DFT results

CoSr2B2O6 in #14 by PBE+U → atomic volume 13.0 Å³/atom
indium aluminum arsenide InAl3As4 in #115 by GGA-PBE (remark: without LO-TO splitting) → highest phonon wavenumber at q = 0 (without LO–TO splitting) 365 cm^-1